Task: estimate the HSE result for a chromium substitutional on gold (Cr_Au) in fluorite-type AuIn2 (1 in every 8 substituted).
Answer: average DOS within approximately ±0.4 eV of the Fermi level 0.295 states/eV per atom, spin polarisation near the Fermi level -4.54 %, total magnetic moment per cell 4.505 Bohr magnetons and max. atomic spin moment ms 4.144 Bohr magnetons

Q: What does HSE give for a tungsten substitutional on tantalum (W_Ta) in GeMnTa in P-62m (1 in every 9 substituted)?
A: The average DOS within approximately ±0.4 eV of the Fermi level is 0.375 states/eV per atom, the spin polarisation near the Fermi level is 28.55 %, the total magnetic moment per cell is 29.14 Bohr magnetons and the max. atomic spin moment ms is 3.616 Bohr magnetons.